Simulation summary

Formula & Symmetry & experimental value & Functional & Result \\
\hline
Ca3Ag3AsP2 & P3 & - & PET-OMat-S (machine-learned potential) & Voigt–Reuss–Hill shear modulus 38.41 GPa; aggregate Young's modulus Y (VRH) 95.96 GPa; frequency of the highest optical mode at Γ in the computed cell 252.4 cm-1; total energy with respect to the P-62m configuration with 67% unlike-atom pairs 2.147 meV atom⁻¹; Poisson's ratio (Voigt–Reuss–Hill average) 0.249; polycrystalline longitudinal elastic wave velocity vl 4.719 km/s \\
Li2TaNbO6 & R-3, rhombohedral & - & CHGNet 0.3.0 (machine-learned potential) & Voigt–Reuss–Hill shear modulus 77.02 GPa; aggregate Young's modulus Y (VRH) 192.0 GPa; second-order elastic constant C11 220.8 GPa; second-order elastic constant C12 54.83 GPa; second-order elastic constant C13 91.80 GPa; second-order elastic constant C33 219.7 GPa \\
SC16 AlAs & - & AlAs (F-43m): shear modulus = 44 GPa, Young's modulus = 116 GPa, Poisson's ratio = 0.27 & PET-OMat-S+D3(BJ) (machine-learned potential) & Voigt–Reuss–Hill shear modulus 38.37 GPa; aggregate Young's modulus Y (VRH) 97.54 GPa; second-order elastic constant C11 121.2 GPa; second-order elastic constant C12 45.99 GPa; second-order elastic constant C44 38.89 GPa; Poisson's ratio (Voigt–Reuss–Hill average) 0.271 \\
LiLaRu2O6 & P4/mmm, tetragonal & - & SevenNet-l3i5 (machine-learned potential) & Voigt–Reuss–Hill shear modulus 30.40 GPa; aggregate Young's modulus Y (VRH) 86.02 GPa; second-order elastic constant C11 255.7 GPa; second-order elastic constant C12 100.2 GPa; second-order elastic constant C13 142.4 GPa; second-order elastic constant C33 231.6 GPa \\
SiC & P2_1, monoclinic & SiC (3C, F-43m): Debye temperature = 1200 K (quoted as acoustic-phonon Debye temperature, approximate); SiC (alpha, P63mc): shear modulus = 186 GPa (293 K); SiC (phase not stated): Poisson's ratio = 0.17 (ceramic grade SiC-1), longitudinal speed of sound = 11.99 km/s (ceramic, armour-grade tile, density 3.152 g/cm3, ultrasonic), transverse speed of sound = 7.52 km/s (ceramic, 293 K, sintered); SiC (α, P63mc): Young's modulus = 430 GPa (polycrystal, dynamic resonance) & GGA-PBEsol & Voigt–Reuss–Hill shear modulus 88.76 GPa; aggregate Young's modulus Y (VRH) 220.3 GPa; Poisson's ratio (Voigt–Reuss–Hill average) 0.241; polycrystalline longitudinal elastic wave velocity vl 9.003 km/s; polycrystalline transverse sound velocity 5.257 km/s; Debye characteristic temperature from elastic data 796.1 K \\
fluorite-type CoSi2 & - & Young's modulus = 160 GPa, C11 = 225 GPa (single crystal, 298 K, ultrasonic), C12 = 138 GPa (single crystal, 298 K, ultrasonic), C44 = 84 GPa (single crystal, 298 K, ultrasonic) & GFN1-xTB (tight binding) & Voigt–Reuss–Hill shear modulus 42.34 GPa; aggregate Young's modulus Y (VRH) 117.5 GPa; second-order elastic constant C11 215.4 GPa; second-order elastic constant C12 152.9 GPa; second-order elastic constant C44 51.90 GPa \\
Ni4SiGe3 & Cm, monoclinic & - & MACE-MPA-0 (machine-learned potential) & Voigt–Reuss–Hill shear modulus 60.70 GPa; aggregate Young's modulus Y (VRH) 158.4 GPa \\
purple plague (AuAl2) & Fm-3m, cubic & - & CHGNet 0.3.0 (machine-learned potential) & Voigt–Reuss–Hill shear modulus 4.81 GPa; aggregate Young's modulus Y (VRH) 14.22 GPa; second-order elastic constant C11 113.0 GPa; second-order elastic constant C12 101.4 GPa; second-order elastic constant C44 4.25 GPa; Poisson's ratio (Voigt–Reuss–Hill average) 0.477 \\
Ag3In4Bi & Pm & - & PET-OMat-S (machine-learned potential) & Voigt–Reuss–Hill shear modulus 8.47 GPa; aggregate Young's modulus Y (VRH) 23.85 GPa \\
Co2Ni2GeSi3 & Pm, monoclinic & - & MACE-MPA-0 (machine-learned potential) & Voigt–Reuss–Hill shear modulus 75.74 GPa; aggregate Young's modulus Y (VRH) 197.0 GPa \\
Ba2NbSnO6 & P4/mmm & - & MACE-MPA-0 (machine-learned potential) & Voigt–Reuss–Hill shear modulus 74.50 GPa; aggregate Young's modulus Y (VRH) 181.9 GPa; Poisson's ratio (Voigt–Reuss–Hill average) 0.221; polycrystalline longitudinal elastic wave velocity vl 5.635 km/s; polycrystalline transverse sound velocity 3.374 km/s; Debye characteristic temperature from elastic data 452.9 K \\
CaSrNb2O6 & Pmm2, orthorhombic & - & MACE-MPA-0 (machine-learned potential) & Voigt–Reuss–Hill shear modulus 60.22 GPa; aggregate Young's modulus Y (VRH) 160.4 GPa; Poisson's ratio (Voigt–Reuss–Hill average) 0.332; polycrystalline longitudinal elastic wave velocity vl 6.881 km/s; polycrystalline transverse sound velocity 3.453 km/s; Debye characteristic temperature from elastic data 484.7 K \\